{"compound": "SrCu4Al6", "space_group": "P-6m2", "method": "r²SCAN", "states at the Fermi level per eV per atom of its element (Sr 4d)": 0.33, "states at the Fermi level per eV per atom of its element (Cu 3d)": 0.057, "states at the Fermi level per eV per atom of its element (Al 3p)": 0.23}
{"compound": "Mg2Pd2Pt3", "space_group": "C2/m", "method": "r²SCAN", "permittivity at 633 nm (ε1)": -8.4, "permittivity at 633 nm (ε2)": 24}